DFT results

cubic HfZrPtCo (F-43m, No. 216) by optB88-vdW -> atomic volume 17.3 Å³ per atom
tetragonal Pb2ZrTiN4 (P4mm, No. 99), constrained to the Ba2ZrTiN4 lattice by HSE06 hybrid DFT -> mean nearest-neighbour (NN) spacing 2.152 angstrom, d_avg (Pb site to first-shell neighbours) 3.158 angstrom